Computed values

1. MoRh2Cu in Pmmm: mBEEF density of states N(E) averaged over approximately EF ± 0.2 eV 0.551 states/eV per atom, mean Fermi velocity ⟨vF⟩ 5.734 10⁵ m/s
2. tetragonal CaAuZn2Sn in No. 107: DFT-HSE06 density of states N(E) averaged over approximately EF ± 0.2 eV 0.358 states/eV per atom
3. tetragonal BaSr2Ga in No. 123: DFT (LDA) density of states N(E) averaged over approximately EF ± 0.2 eV 1.215 states/eV per atom, mean Fermi velocity ⟨vF⟩ 2.586 10⁵ m/s
4. cubic CaCd3 in No. 221: DFT-r2SCAN density of states N(E) averaged over approximately EF ± 0.2 eV 0.520 states/eV per atom, mean Fermi velocity ⟨vF⟩ 8.602 10⁵ m/s, Drude plasma energy ħω_p averaged over directions 7.538 eV, bulk resistivity × MFP, directional mean 9.060 10⁻¹⁶ Ω m²
5. Sc2S in P4/nmm: DFT-HSE06 density of states N(E) averaged over approximately EF ± 0.2 eV 0.542 states/eV per atom
6. Co2AlSi in Fm-3m, +1.6% biaxial strain in the (110) plane, other dimensions held: DFT-r2SCAN density of states N(E) averaged over approximately EF ± 0.2 eV 0.260 states/eV per atom, mean Fermi velocity ⟨vF⟩ 7.074 10⁵ m/s, spin polarization ratio near the Fermi energy 51.10 %, largest atomic spin magnetic moment 0.760 μ_B, energy relative to the unstrained structure 8.564 meV/atom, average in-plane stress (σxx + σyy)/2 (tensile > 0) 7.619 GPa
7. L12 PtAu3: DFT-PBEsol density of states N(E) averaged over approximately EF ± 0.2 eV 0.487 states/eV per atom, mean Fermi velocity ⟨vF⟩ 6.792 10⁵ m/s, Drude plasma energy ħω_p averaged over directions 6.930 eV, bulk resistivity × MFP, directional mean 9.494 10⁻¹⁶ Ω m²
8. tetragonal TiPt3In2 in No. 123: DFT-PBEsol density of states N(E) averaged over approximately EF ± 0.2 eV 0.364 states/eV per atom, polycrystalline shear modulus in the Voigt-Reuss-Hill approximation 35.35 GPa, VRH Young's modulus 99.17 GPa, elastic tensor component C11 196.5 GPa, elastic tensor component C12 176.3 GPa, elastic tensor component C13 150.0 GPa